Computed values

Q: What does HSE06 give for the Se$_{S}$ defect in herzenbergite (tin monosulfide) (1-in-16 replacement) (remark: doubtful: it includes the strain energy of another functional's geometry)?
A: The ΔE$_{sub}$ is 0.0 eV.